According to r2SCAN+rVV10, the 180° polarization domain wall on the (100) plane of orthorhombic Hf0.5Zr0.5O2 (space group No. 29, Pca2_1) (with the tetragonal pattern kept and the polar layers in register, cations ordered in planes that alternate along c, at +2% biaxial strain across the polar axis) has a mean bond length d_av of Hf away from the domain wall of 2.164 Å, a mean bond length d_av of Zr away from the domain wall of 2.180 Å, a mean bond distance around Hf atoms at the domain wall of 2.156 Å, a mean bond distance around Zr atoms at the domain wall of 2.184 Å, a d_mean(Hf) at the domain-wall-motion transition state of 2.196 Å and a d_mean(Zr) at the domain-wall-motion transition state of 2.202 Å.

At the r2SCAN+rVV10 level, the 180° polarization domain wall on the (010) plane of orthorhombic Hf0.944Ce0.056O2 (space group No. 29, Pca2_1) (continuous tetragonal order, polar layers lined up across the wall, single disorder realization, 216 sites) shows a mean bond length d_av of Hf away from the domain wall of 2.146 Å, a mean bond length d_av of Ce away from the domain wall of 2.276 Å and a mean bond distance around Hf atoms at the domain wall of 2.158 Å.